## NSbTi3 (Cmcm, No. 63)
r2SCAN results
volume: 14.8 Å³ per atom

## AlPt5Si (P4/mmm, No. 123)
r2SCAN results
mean Bader charge (Pt): -0.76 e
mean Bader charge (Al): 2.18 e
mean Bader charge (Si): 1.60 e